Computed values

Formula & Space group & Case & Method & Remark & Displacement of Mo from the lattice site [Å] \\
\hline
cubic diamond (C) & - & Mo$_\text{C}$ center, q = +1, spin S = 1/2 & r²SCAN & rough, as its electronic state depends on the k-points & 0.05 \\
diamond cubic Si & Fd$\bar{3}$m, no. 227 & Mo$_\text{Si}$ center, neutral charge state, spin magnetic moment 2 μ$_B$ & r²SCAN & - & 0.00 \\